AlInO6W (P-31c), at 600 kelvin | r²SCAN | phonon frequency below which 50% of the heat is carried: 71 cm-1 | phonon frequency below which 90% of the heat is carried: 201 cm-1
B2F2O3Sn (P31m), at 600 kelvin | r2SCAN+rVV10 | phonon frequency below which 50% of the heat is carried: 73 cm-1 | phonon frequency below which 90% of the heat is carried: 654 cm-1